Computed values

Calculations on calcium iodide [Pbcn] with HSE06 yield a theoretical band gap of 4.68 eV. When CaI2 (P-3m1) is measured, the band gap is 6.0 eV.
With HSE06, we obtain for K2CdO(O2) [Cc] a theoretical band gap of 2.97 eV.
Calculations on Ba4Ag2PbBi2Te6 [R-3m] with HSE06 with spin-orbit coupling yield a theoretical band gap of 0.36 eV.
With HSE06, we obtain for AgSnF5·H2O [Pc] a theoretical band gap of 4.05 eV.
Calculations on NaFe6P4 [P-6m2] with r2SCAN yield a theoretical band gap of 0.00 eV.
Calculations on Rb2SrBeH6 [P2_1] with r2SCAN yield a theoretical band gap of 2.71 eV.
With HSE06, we obtain for Re3Se4F [C2/m] a theoretical band gap of 2.15 eV.
Calculations on dicalcium silicate [P-3m1] with DD-RSH-CAM yield a theoretical band gap of 7.82 eV.
With r²SCAN+rVV10, we obtain for ZrRuP2 [Pnma] (spin-unpolarized) a theoretical band gap of 0.00 eV.
With HSE06, we obtain for Ra2Ge [Fm-3m] a theoretical band gap of 0.00 eV.
Calculations on Cr2S3 [R-3c] with r²SCAN+rVV10 yield a theoretical band gap of 0.91 eV. Measurements on Cr2S3 (phase not stated) find a band gap of 0.9 eV.
Calculations on NiGaO3 [P21/m] with r²SCAN+U yield a theoretical band gap of 0.67 eV.